Computed values

H2S adsorbate on hydroxylated monoclinic ZrO2(-111) with surface densities of 2.3 nm⁻² terminal OH, 2.3 nm⁻² bridging OH and 2.3 nm⁻² H2O, molecular adsorbate, areal density 0.75 nm⁻² by r2SCAN+rVV10 -> closest bonding distance of adsorbate S to surface Zr 2.91 angstrom, shortest H···O hydrogen-bond distance (adsorbate S-H donor) 2.18 angstrom, largest change in S–H bond distance upon adsorption 0.008 angstrom